formula; symmetry; method; formation energy from the elements [eV/atom]
SrPtSi; P213; r²SCAN; -1.09
LaH(CN2); P21/m; r²SCAN; -0.89
Cs2Co2O5; Cccm; r²SCAN+U; -1.19
YCu2O4; C2/c; PBE; -1.66